Task: estimate the r2SCAN result for TaNbAuZn [Cmm2].
Answer: mean Ta Bader volume 17.6 Å^3, mean Nb Bader volume 16.0 Å^3, mean Au Bader volume 19.6 Å^3 and mean Zn Bader volume 13.9 Å^3

Task: estimate the r2SCAN result for orthorhombic La6ScAg5 [Cmmm].
Answer: mean La Bader volume 26.2 Å^3, mean Sc Bader volume 21.4 Å^3 and mean Ag Bader volume 32.0 Å^3